Computed values

2H-AlN, $\mathrm{V_{N}}$-$\mathrm{Be_{Al}}$ complex, charge +1, spin 1/2, about Cs symmetry, nucleus: Be with 3 N at 1.70 Å, part of the defect, 3.61 Å from the atom with the most spin
functional: DFT-HSE06
isotropic ⁹Be hyperfine coupling a: 0.51 MHz
axial ⁹Be hyperfine coupling b (A∥ = a + 2b): -0.45 MHz
quadrupole coupling eQVzz/h of ⁹Be: 2.11 MHz
field-gradient asymmetry η: 0.02
net spin on the atom (in its Voronoi cell): 0.053 electrons
net p spin on the atom (in its PAW sphere): 0.002 electrons